Simulation summary

The (321) surface of Cr5Si3 (I4/mcm) was studied in r2SCAN meta-GGA, where its workfunction equals 4.53 eV.

Within r2SCAN meta-GGA, the intermetallic Ni$_{3}$Cu(111) surface (Pm$\bar{3}$m) is found to have a workfunction of 4.95 eV.

The (001) facet of lanthanum titanium nitride LaTiN$_{2}$ (P4/nmm) was studied in GGA-PBEsol, where its workfunction equals 2.71 eV.

The (001) facet of zirconium manganese silicide ZrMn$_{4}$Si$_{2}$ (P4$_{2}$/mnm) was studied in r2SCAN meta-GGA, where its workfunction equals 4.11 eV.

The (211) surface of Fe4Co3Ni (P4/mmm) was studied in r2SCAN meta-GGA, where its workfunction equals 4.25 eV.

the intermetallic Mn$_{2}$WGa(110) surface (Fm$\bar{3}$m) was studied in r2SCAN meta-GGA, where its workfunction equals 4.62 eV.

Within r2SCAN meta-GGA, the intermetallic Zr$_{2}$Re$_{2}$OsZn(001) surface (Cmcm) is found to have a workfunction of 3.61 eV.

Within GGA-PBEsol, the (10-14) surface of AcFeNi2 (R-3m) is found to have a workfunction of 3.40 eV.

The (130) surface of YNi2 (Cmcm) (no spin) was studied in r2SCAN meta-GGA, where its workfunction equals 3.65 eV.

Within r2SCAN meta-GGA, the (101) facet of chromium iron phosphide Cr$_{2}$FeP$_{3}$ (Pnma) is found to have a workfunction of 4.65 eV.

Within r2SCAN meta-GGA, the intermetallic Ni$_{2}$Pd$_{3}$(103) surface (P4/nmm) is found to have a workfunction of 4.67 eV.

Within r2SCAN meta-GGA, the (102) facet of samarium molybdenum manganese germanide SmMoMnGe$_{2}$ (P4/nmm) is found to have a workfunction of 4.27 eV.